DFT results

r2SCAN predicts that Nb2Be3Si (R-3m) has a ρ_calc of 5.54 g cm⁻³, a ΔE vs. competing phases of -17 meV per atom, a cohesive energy of 5.30 eV/atom and a Fermi-level density of states of 0.09 per eV per atom. r2SCAN gives Y2GaRuO6 (P21/c) a bulk modulus B of 206 GPa. r2SCAN predicts that vanadium mononitride (R3m) (remark: the magnetic order is undecided) has a net magnetization of 0.0 μB/atom. r²SCAN+rVV10 predicts that La2Ge2Te (R-3m) has a blueshift of the highest-frequency Raman-active mode under 1% linear compression of 15.3 cm-1. vdW-DF3-opt2 gives GeTe3 (R-3m) a ρ_calc of 6.56 g cm⁻³ and a Fermi-level density of states of 0.644 per eV per atom. PBEsol, with HSE06's band energies predicts that BC2N (R3m) (carriers: holes) has a relative contribution of acoustic modes to the resistivity of holes, to the nearest 5% of 50 % and a hole density-of-states effective mass (HSE06 bands) of 0.81 m_e. r²SCAN+rVV10 gives smithite AgAsS2 a ρ_calc of 4.92 g cm⁻³, a ΔE vs. competing phases of 14 meV per atom and a cohesive energy of 3.26 eV/atom. Measurements on it find a density of 4.88 g/cm³ (smithite, directly measured on mineral). r2SCAN predicts that YTa2O5N(001) surface (P21) (remark: may be polar) has a surface formation energy of 1.5 J m⁻². r²SCAN+rVV10 predicts that Ca2LaY5Te8 (R-3m) has a ρ_calc of 5.78 g cm⁻³, a ΔE vs. competing phases of 31 meV per atom, a cohesive energy of 4.82 eV/atom and a Fermi-level density of states of 0.47 per eV per atom. the Boltzmann equation for a metal (r²SCAN, scaled by Ziman's formula, with PBEsol's spin-orbit correction) gives Zr4Mo3Re3Tc2 (P-6m2) (spin-orbit: if heavy) a phonon-limited resistivity at 77 K from the Ziman formula (r2SCAN, including any spin-orbit correction) of 16.68 micro-ohm cm. r2SCAN gives zirconium vanadate (Pa-3) an average volume per atom of 18 Å3/atom. r2SCAN gives V3B4 (P-4m2) a ρ(300 K) of 10 micro-ohm cm. r²SCAN's bands fitted to HSE06's (with spin-orbit coupling) predicts that PbS3 (P21/m) has an input bandgap (HSE06+SOC) of 0.43 eV. r2SCAN gives ZnIn3AsSe4 (P1) an ion-clamped dielectric constant of 7.58. RPA on RPBE's orbitals, for r²SCAN's lowest face gives rock-salt CaSe (Fm-3m) a RPA surface energy of 0.52 J m⁻². r2SCAN gives Hf3NbN4 (Pm-3m) an average volume per atom of 11 Å3/atom. r2SCAN gives dicobalt phosphide(21-1) surface (P-6) a surface formation energy of 1.7 J m⁻². r²SCAN+rVV10 predicts that CaPbCu2SnTe4 (P1) has a ρ_calc of 6.32 g cm⁻³, a ΔE vs. competing phases of 53 meV per atom and a cohesive energy of 3.56 eV/atom. r2SCAN gives V4S7 (P-3) a formation energy from the elements of -1.1 eV/atom. anisotropic Eliashberg theory in r²SCAN gives Y6N5 (C2/m) an anisotropic Migdal–Eliashberg critical temperature T_c (r²SCAN, SOC-corrected where applicable) of 0.0 K. HSE06+D3 gives AlSiS (R-3m) (temperature: 300) a lattice thermal conductivity along the most conductive direction at 300 K from the Boltzmann transport equation with HSE06 of 39.79 W m-1 K-1, a HSE06-BTE average κ_lat at 300 K with no isotope scattering of 28.47 W m-1 K-1, a four-phonon scattering rate normalized to the total rate for heat-carrying phonons at 300 K (BTE at the HSE06 level) of 7.0 %, a Λ at κ_cum/κ_L = 0.5 (HSE06 phonon BTE, 300 K) of 74.6 nm, a κ_L along a at 300 K (HSE06, BTE) of 39.79 W m-1 K-1 and a lattice thermal conductivity along the b axis at 300 K from the Boltzmann transport equation with HSE06 of 39.79 W m-1 K-1. r2SCAN predicts that Re3CoOs (P21/m) has a formation energy from the elements of 0.0 eV/atom. HSE06 gives Zn2Sn2AsP3 (C2) a formation energy from the elements of -0.3 eV/atom. HSE06 gives SrTa4O11 (P6322) a calculated bandgap energy of 5.1 eV. HSE06 predicts that Ra2HfTiO6 (Fm-3m) has a net magnetization of 0.0 μB/atom. r²SCAN+rVV10 predicts that the (10-11) surface of CuGaSiP2S (P31) has a surface formation energy of 1.1 J m⁻². r2SCAN gives the (10-11) surface of Co3RhSn3Ge3Te6 (R-3) (no spin) an E_vac − E_VBM of 5.1 eV. r²SCAN, from the Fermi surface predicts that C40 tantalum digermanide has a mean plasma energy ħω_p of 3.84 eV. HSE06 predicts that Na2PbCd3O6 (P3112) has a calculated direct band gap of 1.86 eV, a ρ_calc of 7.29 g cm⁻³ and a ΔE vs. competing phases of -4 meV per atom. r²SCAN+rVV10 predicts that La8Sn4O3 (Pmm2) (remark: the magnetic order is undecided) has a largest local moment of 0.07 μ_B, a μ_0M_s of 0.02 T and a magnitude of the spin polarisation of the Fermi-level density of states of 33 %. r2SCAN gives La3Rh6Ir3SiB5 (P-62m) a G of 97 GPa and a Young's modulus of 253 GPa. r²SCAN, from the optical spectrum predicts that PdCu3Be4 (I4/mmm) has a plasma frequency ω_p of the free electrons of 8.77 eV.